First-principles data

Formula & Symmetry & Case & Functional & Remark & Result \\
\hline
Sr$_{2}$Li$_{2}$CuAgO$_{4}$ & #5 & - & PBEsol+D3(BJ) & doubtful: it includes the strain energy of another functional's geometry & energy of mixing from SrLiCuO2 and SrLiAgO2 in the P-4m2 structure -15.10 meV/atom \\
CuIrS$_{2}$ & - & slab cut parallel to the (11$\bar{2}$0) plane, roughly 14 angstroms thick, using the ordered phase's crystallographic axes, outermost iridium atoms replaced by ruthenium & BLYP & - & density of states within about 0.2 eV of the Fermi level 0.294 states/eV per atom \\
Fe2C & - & (010) film, about 10 Å thick, with Cr for the outermost Fe & PBEsol & - & density of states within about 0.2 eV of the Fermi level 0.857 states/eV per atom; spin polarisation near the Fermi level -11.35 % \\
Sc$_{2}$Mn$_{2}$Ga$_{2}$C & #12 & - & MACE-MPA-0 (machine-learned potential) & - & bulk modulus 96 GPa \\
Sr$_{5}$SSe$_{4}$ & #139 & - & PBEsol & - & bulk modulus 47 GPa \\
AuCu$_{5}$Sn$_{6}$ & #164 & - & SevenNet-0 (machine-learned potential) & - & elastic constant C44 25.89 GPa; Poisson's ratio (Hill average) 0.402 \\
IrPd$_{3}$Ni$_{4}$Si$_{8}$ & #8 & neutral vacancy on the nickel sublattice (site 2 of 3), relative to the pure elements, supercell of 32 atoms & HSE06 & doubtful: it includes the strain energy of another functional's geometry & formation energy 2.32 eV \\
Ru$_{2}$RhCoAl$_{4}$ & #160 & copper-for-ruthenium substitution (8-fold site), 1 out of 8 & HSE06 & - & spin polarisation near the Fermi level -9.44 %; largest spin moment on one atom 1.585 μB \\
L21 HfPd$_{2}$Al(110) surface & - & 6.7-Å-thick slab & r2SCAN & - & mean distance to the nearest neighbour 2.683 Å; distance between the film's outermost nuclei 4.565 Å; shortest distance between two atoms 2.645 Å \\
Be2PN3 & Cmc21 & Sb substituting for P, 1 in 6 & HSE06 & - & calculated widest gap near the Fermi level 5.575 eV; calculated gap between filled and empty levels 5.575 eV \\
Ta$_{3}$Nb$_{5}$P$_{8}$ & #38 & neutral vacancy on the phosphorus sublattice (site 3 of 6), relative to the pure elements, supercell of 32 atoms & r2SCAN & - & formation energy 4.29 eV \\
AgSeSTaO$_{7}$ & #40 & - & HSE06+D3 & - & density 5.395 g/cm³; mean distance to the nearest neighbour 1.738 Å; lattice constant a 7.194 Å; lattice constant b 7.953 Å; lattice constant c 11.02 Å; mean distance from Se to its 3 nearest neighbours 1.704 Å \\
WAl3 & Pmm2 & Mo substituting for W, 1 in 8 & PET-OMat-S (machine-learned potential) & - & substitution energy -0.38 eV \\
InAl$_{3}$AsSb$_{3}$(010) surface & #8 & 6.5-Å-thick slab & r2SCAN & - & electron affinity 4.78 eV \\
Ba4PtPdBr2 & P2/m & neutral Pt vacancy, 32-atom cell, from the pure elements & PBEsol & - & formation energy 1.66 eV \\
Ga$_{5}$Al$_{3}$P$_{8}$ & #6 & silicon-for-phosphorus substitution (site 1 of 8), 1 out of 16 & LDA & doubtful & calculated widest gap near the Fermi level 0.947 eV \\
Mo$_{3}$Ru$_{2}$Ni & #187 & neutral vacancy on the molybdenum sublattice (next to 6 Mo, 3 Ni and 3 Ru), relative to the pure elements, supercell of 54 atoms & HSE06 & doubtful: it includes the strain energy of another functional's geometry & formation energy 2.40 eV \\
Bi2TeO5 & Aem2 & Ga substituting for Te, 1 in 4 & rVV10 & - & net spin moment of the cell 0.996 μB; largest spin moment on one atom 0.147 μB \\
Ti$_{7}$RhAl$_{4}$C$_{4}$ & #164 & mid pair & LDA & doubtful: it includes the strain energy of another functional's geometry & interaction energy of the pair (negative for attraction) -0.214 eV \\
IrIn2BiO8 & Cmmm & (010) surface, 10.4 Å film & HSE06 & not the ground state & surface energy 0.54 J/m2 \\
chalcopyrite silver indium disulfide & - & rhodium-for-silver substitution, 25% Rh substitution & PBEsol+DMFT & - & largest lasting moment of a d shell in the paramagnet 1.584 μB; largest instantaneous moment of a d shell 1.757 μB \\
Ti$_{3}$Ga$_{2}$N & #213 & carbon-for-nitrogen substitution, 1 out of 4 & LDA & doubtful: it includes the strain energy of another functional's geometry & substitution energy 2.87 eV \\
Mg4Au3In & R-3m & (10-10) surface, 5.4 Å film & HISS & doubtful: the cells may differ in a second way, such as a distortion that only some of them made, so their differences needn't come from the stated change & density of states within about 0.2 eV of the Fermi level 0.330 states/eV per atom \\
RhCo$_{4}$ & #139 & - & PBEsol & - & bulk modulus 239 GPa \\
Mo$_{3}$Pt$_{2}$Cu$_{3}$ & #115 & - & r2SCAN & - & lattice constant a 3.888 Å; lattice constant c 7.454 Å \\
CuC$_{4}$N$_{2}$H$_{4}$Cl$_{2}$ & - & zinc-for-copper substitution in a sheet, 1 out of 4 & HSE06 & - & electron affinity 3.81 eV \\
Ag2H2OFI & P21 & S substituting for F, 1 in 4 & mTASK & - & net spin moment of the cell 0.998 μB; largest spin moment on one atom 0.361 μB \\
BaCa$_{4}$Te$_{5}$ & #12 & neutral vacancy on the calcium sublattice (site 2 of 2), 30 atoms/cell & r2SCAN & - & mean outward shift of the defect site's first shell of neighbours 0.074 Å; largest shift of a host atom 0.153 Å \\
Mg$_{3}$SSe$_{2}$ & #9 & - & MACE-MPA-0 (machine-learned potential) & without LO-TO splitting & highest zone-center phonon frequency 309 cm-1 \\
PbZn3S4 & P-43m & Sb substituting for Pb, 1 in 4 & r2SCAN & - & calculated widest gap near the Fermi level 1.067 eV; calculated gap between filled and empty levels 0.000 eV \\
alpha-copper(II) orthovanadate & #2 & chromium-for-copper substitution (4-fold site), 1 out of 6 & HSE06 & - & substitution energy -2.59 eV \\
Hf3Ti3C2N4 & P3m1 & Zr substituting for Hf (site 3 of 3), 1 in 12 & MS0 & doubtful: it includes the strain energy of another functional's geometry & substitution energy 0.17 eV \\